Compound; Symmetry; Method; Remark; Result
KRuO3; P4/mmm; HSE06; -; N(E) within ~0.2 eV of EF 0.563 states/eV per atom
RaAs2O6; P-31m; PET-MAD-S 1.6 (machine-learned potential); without LO-TO splitting; highest phonon wavenumber at q = 0 (without LO–TO splitting) 712 1/cm